DFT results

Compound & Case & Method & Remark & Result \\
\hline
amorphous indium gallium oxide (In:Ga = 1:5 in atomic ratio) with interstitial hydrogen & +1 charge state, Ga–OH–In hydroxyl, d(Ga–O) = 1.87 Å, d(In–O) = 2.19 Å, d(H···O) = 1.42 Å to the next O & r²SCAN & a learned potential made the glass; this method's wavenumbers just missed their lab check & O-H stretching vibration wavenumber without anharmonic correction 2297 cm^-1; d_O-H 1.040 Å; Bader charge of H 0.63 e \\
reaction [Mn(H2O)6]³⁺ + HO2⁻ ⇌ [Mn(HO2)(H2O)5]²⁺ + H2O in aqueous solution & ligand, in any protonation state: peroxide & PBE0-D3(BJ)/SMD//B3LYP-D4 with 12 explicit outer waters & the same calculation in ωB97M-V/SMD missed its lab check; the method's mean absolute error on like measurements is 2.2 log units; spin-contaminated & log10 of the complex formation constant at 25 °C 14.1 \\